First-principles data

With r2SCAN with HSE06 band edges, we obtain for Ti substituting for La in hexagonal La2O3 (P-3m1, #164) (remark: this method failed its lab check on such levels) a (2-/3-) CTL below the CBM of 0.16 eV.
Calculations on FeCo7 (R-3m, #166) with r2SCAN with spin–orbit coupling yield a m_orb(Fe) for M ∥ c of 0.050 Bohr magnetons and an iron orbital moment m_orb for S ∥ a of 0.050 Bohr magnetons.